Computed values

crystal	case	method	mean nearest-neighbour distance [angstrom]	geometric thickness (center to center of the outermost atoms) [angstrom]	minimum first-shell distance around Sc [angstrom]	maximum distance from Sc to its first-shell neighbors [angstrom]	in-plane transverse strain [%]
Sc$_{2}$SeTe$_{2}$	2D form, uniaxial ΔL/L$_{0}$ = +2.4% along the in-plane direction orthogonal to a shortest lattice vector	DFT (PBEsol)	2.768	6.583	2.617	3.030	-0.515